formula & symmetry & system & functional & remark & result \\
\hline
uncovered (0001) face of ruthenium & - & band of the umbrella of CH3 bonded to three Ru (one mode per cell) at the reacting site after the step InMe3 → InMe2* + Me*, 1.0 nm² cell & GGA-PBEsol & such values missed their lab check in r2SCAN+rVV10; the product may have lower forms & harmonic wavenumber 1141 cm-1 \\
amorphous SiO2 with 4.1 OH per nm² & - & band of the Si-O stretch of OH bonded to Si (mixed with the bend of OH bonded to Si; motion of the slab's own bonds; the higher in wavenumber of 2 such; one mode per cell) at the reacting site after the step O-H* + SiMe3(OEt) → O-SiMe2(OEt)* + CH4, 1.5 nm² cell & rev-vdW-DF2 & such values missed their lab check in r2SCAN+rVV10; one small patch, and a learned potential made the glass; the product may have lower forms & harmonic wavenumber 975 cm-1 \\
uncovered (110) face of molybdenum & - & band of the symmetric stretch of H bonded to Mo and Si (mixed with the antisymmetric stretch of H bonded to Mo and Si; 2 modes per cell) at the reacting site before the step SiH3* → SiH2* + H* (earlier: SiH4 dissociates at its bond to H), 1.1 nm² cell & r²SCAN+rVV10 & such values missed their lab check in r2SCAN+rVV10 & harmonic wavenumber (intensity-weighted mean) 1509 cm-1; harmonic wavenumber with D in place of H 1073 cm-1 \\
Si(100)-(2×1), with one H on each dimer atom & - & band of the bend of CH bonded to two C and Hf (mixed with the C-C stretch of CH bonded to two C and Hf; the highest in wavenumber of 6 such; one mode per cell) at the reacting site after the step Si-H* + Hf(MeCp)2Me(OMe) → Si-Hf(MeCp)2(OMe)* + CH4, 1.2 nm² cell & r²SCAN+rVV10 & the product may have lower forms & harmonic wavenumber 1431 cm-1; harmonic wavenumber with D in place of H 1347 cm-1 \\
hydroxylated (-111) surface of monoclinic HfO$_{2}$ with 2.3 terminal OH/nm² and 2.3 bridging OH/nm² & - & band of the Mo-C stretch of C bonded to Mo and O (the higher in wavenumber of 2 such; one mode per cell) at the reacting site after the step Mo(CO)6 → Mo(CO)5* + CO, 1.3 nm² cell & rev-vdW-DF2 & such values missed their lab check in r2SCAN+rVV10; the product may have lower forms & harmonic wavenumber 472 cm-1 \\
β-Si$_{3}$N$_{4}$(0001) with 6.0 NH$_{2}$/nm² and 6.0 NH/nm² & - & band of the twist of NH2 bonded to Hf and Si (mixed with the N-N stretch of NH2 bonded to Hf and N; wag of NH2 bonded to Hf and N; the higher in wavenumber of 2 such; 2 modes per cell) at the reacting site after the step N-HfCl3* + N2H4 → N-HfCl2(NHNH2)* + HCl (earlier: HfCl4 binds at N-H and loses Cl as HCl), 1.5 nm² cell & GGA-PBEsol & such values missed their lab check in r2SCAN+rVV10; the product may have lower forms & harmonic wavenumber (intensity-weighted mean) 1015 cm-1 \\
monoclinic ZrO2 & P21/c & C on O's site next to Y on Zr's site, charge 0, at a 3-fold site of O, C1 symmetry, local vibrational mode: the only one, mainly a stretch of O-C & RPBE at r²SCAN's lattice & its lab check passed, but had no case like this & harmonic wavenumber 902 cm-1 \\
amorphous InGaZnO$_{4}$ with 6.9 OH/nm² & - & band of the bend of OH bonded to Ga and In (mixed with the antisymmetric deformation of SiH3 bonded to O; the higher in wavenumber of 2 such; 2 modes per cell) at the reacting site before the step O-H* + O-SiH3* → (O)2SiH2* + H2 (earlier: SiH3(NiPr2) binds at O-H and loses NiPr2 as HNiPr2), 1.2 nm² cell & GGA-PBEsol & such values missed their lab check in r2SCAN+rVV10; one small patch, and a learned potential made the glass & harmonic wavenumber (intensity-weighted mean) 941 cm-1 \\
surface-hydroxylated α-Al$_{2}$O$_{3}$(0001) with bridge-bonded OH at an areal density of 15.3 nm⁻² & - & band of the symmetric Al-C stretch of CH3 bonded to Al (3 modes per cell) at the reacting site after the step O-SiMe3* + Al2Me6 → O-Al2Me5* + SiMe4 (earlier: SiMe3(NMe2) binds at O-H and loses NMe2 as HNMe2), 1.4 nm² cell & rev-vdW-DF2 & such values missed their lab check in r2SCAN+rVV10; the product may have lower forms; less sure, as it couples to atoms that were held & harmonic wavenumber (intensity-weighted mean) 505 cm-1 \\
amorphous Si$_{2}$N$_{2}$O slab bearing 1.7 NH$_{2}$, 3.4 OH and 3.4 NH per square nanometer of surface & - & band of the antisymmetric Si-N stretch of NH bonded to two Si (mixed with the Si-N stretch of NH2 bonded to Si; 3 modes per cell), 1.2 nm² cell & rev-vdW-DF2 & such values missed their lab check in r2SCAN+rVV10; one small patch, and a learned potential made the glass & harmonic wavenumber (intensity-weighted mean) 873 cm-1 \\
2H-MoS$_{2}$ & No. 194 & defect pair of a H interstitial and a Se-for-S substitution, 2H polytype, at the measured lattice, charge -1, Cs symmetry, local vibrational mode: the 3rd highest of 3, a bend or wag of H across its bond to S & GGA-PBEsol & - & harmonic wavenumber 604 cm-1 \\
bare hexagonal La2O3(0001) & - & band of the antisymmetric C-H stretch of CH3 bonded to N (the lower in wavenumber of 2 such; one mode per cell) at the reacting site after the step SiMe3(NMe2) → SiMe3* + NMe2*, 1.2 nm² cell & rev-vdW-DF2 & such values missed their lab check in r2SCAN+rVV10; the product may have lower forms & harmonic wavenumber 2868 cm-1 \\